Sc5Ge3 [P63/mcm], r2SCAN structure by r2SCAN + spin-orbit coupling => product ρλ of resistivity and mean free path (constant mean free path, along a) 39.6 ×10⁻¹⁶ Ω m², product ρλ of resistivity and mean free path (constant mean free path, along c) 29.2 ×10⁻¹⁶ Ω m², product ρλ of resistivity and mean free path (constant mean free path, from the conductivity's mean over directions) 35.4 ×10⁻¹⁶ Ω m²
L21 AlScCu2 by r²SCAN (remark: not checked against measurements) => product ρλ of resistivity and mean free path (constant mean free path) 12.4 ×10⁻¹⁶ Ω m²
Y-Ag compound YAg2 [#139], relaxed using the r2SCAN functional by PBEsol => product ρλ of resistivity and mean free path (constant mean free path, along a) 15.4 ×10⁻¹⁶ Ω m², product ρλ of resistivity and mean free path (constant mean free path, along c) 17.7 ×10⁻¹⁶ Ω m², product ρλ of resistivity and mean free path (constant mean free path, from the conductivity's mean over directions) 16.1 ×10⁻¹⁶ Ω m²
cubic Laves phase LuAl2, relaxed using the r2SCAN functional by r2SCAN + spin-orbit coupling => product ρλ of resistivity and mean free path (constant mean free path) 14.3 ×10⁻¹⁶ Ω m²
lutetium molybdenum antimonide (Lu6MoSb2) [#189], relaxed using the r2SCAN functional by r2SCAN + spin-orbit coupling (remark: without dispersion, so weakly bound layers or chains may lie too far apart) => product ρλ of resistivity and mean free path (constant mean free path, along a) 83.5 ×10⁻¹⁶ Ω m², product ρλ of resistivity and mean free path (constant mean free path, along c) 185 ×10⁻¹⁶ Ω m², product ρλ of resistivity and mean free path (constant mean free path, from the conductivity's mean over directions) 102 ×10⁻¹⁶ Ω m²
MgZn2-type Os2Sc by r2SCAN + spin-orbit coupling (remark: not checked against measurements) => product ρλ of resistivity and mean free path (constant mean free path, along a) 19.5 ×10⁻¹⁶ Ω m², product ρλ of resistivity and mean free path (constant mean free path, along c) 7.08 ×10⁻¹⁶ Ω m², product ρλ of resistivity and mean free path (constant mean free path, averaged over directions) 12.3 ×10⁻¹⁶ Ω m²
Y-Pd-Sn compound YPdSn [#62], structure optimized with r2SCAN, axes chosen so that c > a > b by HSE06 => product ρλ of resistivity and mean free path (constant mean free path, along a) 19.8 ×10⁻¹⁶ Ω m², product ρλ of resistivity and mean free path (constant mean free path, along b) 14.7 ×10⁻¹⁶ Ω m², product ρλ of resistivity and mean free path (constant mean free path, along c) 25.9 ×10⁻¹⁶ Ω m², product ρλ of resistivity and mean free path (constant mean free path, from the conductivity's mean over directions) 19.1 ×10⁻¹⁶ Ω m²
hexagonal Laves phase Al2Hf, relaxed using the r2SCAN functional by LAK => product ρλ of resistivity and mean free path (constant mean free path, along a) 40.5 ×10⁻¹⁶ Ω m², product ρλ of resistivity and mean free path (constant mean free path, along c) 39.4 ×10⁻¹⁶ Ω m², product ρλ of resistivity and mean free path (constant mean free path, from the conductivity's mean over directions) 40.1 ×10⁻¹⁶ Ω m²
L12 Al3Lu [Pm-3m] by LAK (remark: not checked against measurements) => product ρλ of resistivity and mean free path (constant mean free path) 13.3 ×10⁻¹⁶ Ω m²
L12 LiAl3, relaxed using the r2SCAN functional by PBEsol => product ρλ of resistivity and mean free path (constant mean free path) 7.97 ×10⁻¹⁶ Ω m²
thiospinel Ir2CuS4, relaxed using the r2SCAN functional by LAK => product ρλ of resistivity and mean free path (constant mean free path) 24.3 ×10⁻¹⁶ Ω m²
Pd3In [Pm-3m] by PBEsol (remark: not checked against measurements) => product ρλ of resistivity and mean free path (constant mean free path) 9.52 ×10⁻¹⁶ Ω m²
Sc2Ni [Fd-3m], r2SCAN structure by HSE06 => product ρλ of resistivity and mean free path (constant mean free path) 25.9 ×10⁻¹⁶ Ω m²
Nb2B3 [Cmcm], r2SCAN structure, axes c < a < b by r²SCAN => product ρλ of resistivity and mean free path (constant mean free path, along a) 10.8 ×10⁻¹⁶ Ω m², product ρλ of resistivity and mean free path (constant mean free path, along b) 14.5 ×10⁻¹⁶ Ω m², product ρλ of resistivity and mean free path (constant mean free path, along c) 8.59 ×10⁻¹⁶ Ω m², product ρλ of resistivity and mean free path (constant mean free path, from the conductivity's mean over directions) 10.8 ×10⁻¹⁶ Ω m²
La-Rh-In compound LaRhIn5 [#123], relaxed using the r2SCAN functional by LAK => product ρλ of resistivity and mean free path (constant mean free path, along a) 17.4 ×10⁻¹⁶ Ω m², product ρλ of resistivity and mean free path (constant mean free path, along c) 27.1 ×10⁻¹⁶ Ω m², product ρλ of resistivity and mean free path (constant mean free path, from the conductivity's mean over directions) 19.8 ×10⁻¹⁶ Ω m²
Pt3O4 (platinum(II,IV) oxide) [#223], relaxed using the r2SCAN functional by HSE06 => product ρλ of resistivity and mean free path (constant mean free path) 17.9 ×10⁻¹⁶ Ω m²
D022 tantalum trialuminide, relaxed using the r2SCAN functional by r2SCAN + spin-orbit coupling => product ρλ of resistivity and mean free path (constant mean free path, along a) 78.1 ×10⁻¹⁶ Ω m², product ρλ of resistivity and mean free path (constant mean free path, along c) 73.3 ×10⁻¹⁶ Ω m², product ρλ of resistivity and mean free path (constant mean free path, from the conductivity's mean over directions) 76.4 ×10⁻¹⁶ Ω m²
Hf3Cu4Ge2 [P-62m], r2SCAN structure by r²SCAN => product ρλ of resistivity and mean free path (constant mean free path, along a) 28.4 ×10⁻¹⁶ Ω m², product ρλ of resistivity and mean free path (constant mean free path, along c) 30.0 ×10⁻¹⁶ Ω m², product ρλ of resistivity and mean free path (constant mean free path, from the conductivity's mean over directions) 28.9 ×10⁻¹⁶ Ω m²
AgAuZn2 [Fm-3m] by TASK (remark: not checked against measurements) => product ρλ of resistivity and mean free path (constant mean free path) 8.59 ×10⁻¹⁶ Ω m²
Mo-Al compound MoAl4 [#8], structure optimized with r2SCAN, axes chosen so that b > a > c by r2SCAN + spin-orbit coupling => product ρλ of resistivity and mean free path (constant mean free path, from the conductivity's mean over directions) 35.9 ×10⁻¹⁶ Ω m²
Lu-Cu-In compound Lu2Cu2In [#127], relaxed using the r2SCAN functional by LAK => product ρλ of resistivity and mean free path (constant mean free path, along a) 18.1 ×10⁻¹⁶ Ω m², product ρλ of resistivity and mean free path (constant mean free path, along c) 7.68 ×10⁻¹⁶ Ω m², product ρλ of resistivity and mean free path (constant mean free path, from the conductivity's mean over directions) 12.5 ×10⁻¹⁶ Ω m²
titanium ruthenium silicide (TiRuSi) [#62], structure optimized with r2SCAN, axes chosen so that c > a > b by r²SCAN => product ρλ of resistivity and mean free path (constant mean free path, along a) 80.8 ×10⁻¹⁶ Ω m², product ρλ of resistivity and mean free path (constant mean free path, along b) 53.6 ×10⁻¹⁶ Ω m², product ρλ of resistivity and mean free path (constant mean free path, along c) 55.2 ×10⁻¹⁶ Ω m², product ρλ of resistivity and mean free path (constant mean free path, from the conductivity's mean over directions) 61.0 ×10⁻¹⁶ Ω m²
β-molybdenum ditelluride, structure optimized with r2SCAN, axes chosen so that c > a > b by LAK (remark: without dispersion, so weakly bound layers or chains may lie too far apart; its Fermi surface is small, so slight doping could change this greatly) => product ρλ of resistivity and mean free path (constant mean free path, from the conductivity's mean over directions) 154 ×10⁻¹⁶ Ω m²
tin tantalum sulfide (SnTaS2) [#194], relaxed using the r2SCAN functional by HSE06 => product ρλ of resistivity and mean free path (constant mean free path, along a) 19.9 ×10⁻¹⁶ Ω m², product ρλ of resistivity and mean free path (constant mean free path, along c) 68.6 ×10⁻¹⁶ Ω m², product ρλ of resistivity and mean free path (constant mean free path, from the conductivity's mean over directions) 26.0 ×10⁻¹⁶ Ω m²